Calculated properties

Q: What does RPBE//r2SCAN+rVV10 give for the reaction Hf(NEtMe)4 → Hf(NEtMe)3* + NEtMe* (dissociative adsorption) on bare m-HfO₂(1̄11) (1.31 nm² cell) (remark: not checked against measurements)?
A: The reaction energy relative to the separated reactants is 1.03 eV and the ΔE_rxn from the separated reactants to the product, at the most favourable site found is 0.00 eV.